2H-WS2, C_S-C_S, 2H polytype, at the measured lattice, charge -1, D3h symmetry by HSE06 → bond length C-C (at the defect) 1.729 Å